Computed values

- tetragonal FrLiHgSe2 [I-4m2]: HSE06 V/N 29.6 A^3/atom